1. the reaction Ir(cyclo[CCH2CH2CHCHCH2CH2CH])* → Ir* + cyclo[CCH2CH2CHCHCH2CH2CH]* on Ir(211) precovered with 3.7 O per nm², 1.09 nm² cell: harmonic transition-state theory on optB88-vdW//rev-vdW-DF2 (remark: the same calculation in rev-vdW-DF2 missed its lab check on clean surfaces' barriers; no saddle, and the path may rise further) log10 kf(200 °C) in s⁻¹ -14.7, log10 kf(300 °C) in s⁻¹ -9.9, log10 kf(400 °C) in s⁻¹ -6.5, log10 of the reverse reaction rate per site in s⁻¹ at unit coverages and 300 °C 0.0
2. protolytic elimination of HCl from RhCl3 + CH3SH to form Rh(CH3S)Cl2 in the gas phase: ωB97X-D3(BJ) (remark: a ground state's spin is unsure) length of the reacting Rh–Cl bond in the first reactant 2.16 Å, Rh–Cl Mayer bond order in the first reactant (reacting bond) 1.09, Hirshfeld partial charge on the Rh atom of the first reactant 0.47 e
3. amorphous In-Ga-Zn-O (In:Ga:Zn = 1:4:1), O atom (bonded to 1 In, 2 Ga and 1 Zn; 2.44 Å from the defect) at an O vacancy holding one H (charge -1; as H on metal; the missing O was bonded to 1 In, 2 Ga and 1 Zn; nearest metals Ga at 1.7 Å, Zn at 2.1 Å, In at 2.3 Å, Ga at 2.6 Å and Ga at 3.4 Å): HSE06 on r2SCAN geometries (remark: such values missed their lab check; a learned potential made the glass; metals trap two of the electrons, and in HSE06 such forms are almost never as stable as charge +1; includes a lasting rearrangement of the glass; the sign means little, as η is near 1) electric quadrupole coupling constant C_Q of the O-17 nucleus 1.75 MHz
4. conversion of adsorbed HCOOH to adsorbed HCOO plus adsorbed hydrogen on Ru(0001) covered beforehand by 1.3 hfac per nm², 1.59 nm² cell, hfac: hexafluoroacetylacetonate: optB88-vdW//rev-vdW-DF2 (remark: the same calculation in rev-vdW-DF2 missed its lab check on clean surfaces' barriers; an adsorbed state may be short-lived) intrinsic activation energy of the surface step, from the adsorbed reactant 0.58 eV
5. S substituting for Si at the coincidence interface of Si-terminated NiSi2(111) with N-terminated TiN(111), most stable site, one solute atom per 0.88 nm², matched at 7:12 surface cells, rotated by 10.9°, TiN strained by -2.8% and -2.8%: r2SCAN meta-GGA (remark: an idealized interface, with no sites tried inside the TiN) shortest S-Ni distance from the solute 2.18 Å, shortest S-Si distance from the solute 2.31 Å, shortest S-N distance from the solute 2.94 Å, net Bader charge of the S solute -0.85 e, volume of the Voronoi polyhedron around the S solute 13.9 Å^3
6. transition state of the gas-phase protolysis Rh(hfac)(CO)2 + N2H4 → Rh(NH2NH)(CO)2 + Hhfac, singlet path, step 1 of 2; Hhfac: hexafluoroacetylacetone (enol), hfac: hexafluoroacetylacetonate: ωB97X-D3(BJ) distance between the Rh and O atoms whose bond is broken in the reaction 2.39 Å, Mayer bond order of the Rh–O bond broken in the reaction 0.16, distance between the H and N atoms whose bond is broken in the reaction 1.05 Å, Mayer bond order of the H–N bond broken in the reaction 0.87, distance between the Rh and N atoms that become bonded in the reaction 2.04 Å, Rh-N MBO (bond formed on reaction) 0.76
7. amorphous oxide of In and Ga in the atomic ratio 1:5, H atom (of a hydroxyl; nearest O at 0.997 and 1.76 Å; its O has Ga at 1.93 Å (which has 4 O), Ga at 2.03 Å (5 O), In at 2.46 Å (6 O)) at interstitial H (charge +1; as a hydroxyl; nearest metals Ga at 2.5 Å, In at 2.6 Å, Ga at 2.6 Å, Ga at 2.7 Å and In at 2.8 Å): r2SCAN meta-GGA (remark: such values missed their lab check, which had only other elements; a learned potential made the glass) ²H quadrupole coupling constant C_Q 0.200 MHz, quadrupole asymmetry parameter η 0.10
8. hexagonal La2O3 (P-3m1), N on O's site, net spin 0 μB at charge +5 and 1 μB at charge +4: r2SCAN meta-GGA (remark: an unsure charge correction) mass-weighted structural difference ΔQ = (Σ mi ΔR_i²)^½ between charge states +5 and +4 3.43 amu^½ Å, ΔR_max between charge states +5 and +4 0.15 Å
9. t-phase HfO2 (space group P42/nmc) with 6.25 cation% Mg and 6.25 cation% Mo, 0 GPa, Hf28Mg2Mo2O64 quasirandom supercell, single configuration: r2SCAN+rVV10 (remark: the tetragonal cell is distorted, and is tetragonal only on average) mean atomic charge of Mg from Bader analysis 1.78 e, mean atomic charge of Hf from Bader analysis 2.73 e, mean atomic charge of Mo from Bader analysis 2.83 e, mean atomic charge of O from Bader analysis -1.34 e
10. transition state of the gas-phase ligand exchange RhCl3 + Si(CH3)3(N(CH3)2) → Rh(N(CH3)2)Cl2 + SiCl(CH3)3, triplet pathway: ωB97X-D3(BJ) forming Si–Cl bond length 2.26 Å, Mayer bond order of the incipient Si···Cl bond 0.68
11. monoclinic Ga2O3, N_O defect, three-coordinate oxygen site adjoining two Ga-centered tetrahedra, defect charge -1: HSE06 (partly with r2SCAN force constants) + T-matrix (remark: not checked against measurements; the defect's scattering is probably a little low; a charged defect's resonance can depend on the cell's size) lowest-lying phonon scattering resonance frequency, phase-shift derived, sharp or broad 5.7 THz
12. o-Hf0.5Zr0.5O2 layer with a TiN(111) electrode on each side, Ti atom (bonded to 4 N at 2.07 to 2.15 Å and 1 O at 2.14 Å; bonded to the added N; in the electrode's outer plane that the polarization points towards) at interstitial N (1.4 Å outside the electrode's outer plane that the polarization points towards) in a stack: r2SCAN ΔSCF (remark: atoms' shifts narrowly missed their lab check; one small model of the interface; the stack's own moments are left out) Ti 2p core-level shift (CLS) referenced to the same atom in the defect-free cell 0.27 eV
13. gas-phase dissociative ionization e⁻ + MgCp(OtBu) → Mg(OtBu)⁺ (rearranged) + Cp + 2 e⁻: r2SCAN-D4//ωB97X-D3(BJ) (remark: not checked against measurements) thermochemical threshold at 0 K 10.46 eV
14. a shorted capacitor of wurtzite Al0.67Sc0.33N (0001) between Mo(110) electrodes, 8 cation planes thick, ordered alloy with zigzag chains of the rarer cation, bcc Mo strained to fit the film, single domain, with Ga in place of all the outermost cations at its top interface, polarized toward the top interface: PBEsol on r2SCAN+rVV10 geometries (remark: the same calculation in HSE06 missed its lab check) electron barrier height for polarization directed away from the interface 0.71 eV, electron Schottky barrier height with polarization pointing toward the interface 1.70 eV, Schottky barrier for holes ΦBp (P away from the contact) 2.14 eV, depth of the valence-band maximum below the electrode Fermi level (P toward the interface) 1.14 eV
15. OH-terminated AlN(0001) with H2O replacing OH on one in four of the top Al atoms, B atom (bonded to 3 Cl, and to O of the surface) of intact adsorbed BCl3, surface coverage 1.00 nm⁻²: r2SCAN on r2SCAN+rVV10 geometries (remark: the slab has an unscreened polarization field; the surface is metastable, as it has a lower form; a bond of the surface opens) B Bader charge (ground state) 2.14 e, q_Bader(B) with the core hole (hole charge included) 1.15 e, adsorbate Bader electron gain in the core-hole state (overstates charge transfer) 0.45
16. HfN (#225), sheared along [1-10] on (110), cell otherwise free to relax: r2SCAN meta-GGA (remark: past the first instability in r2SCAN) lowest phonon frequency at 10.5% shear strain (small-supercell wavevectors, translational modes excluded, negative if imaginary) -0.42 THz, lowest phonon frequency at 14% shear strain (small-supercell wavevectors, translational modes excluded, negative if imaginary) -4.74 THz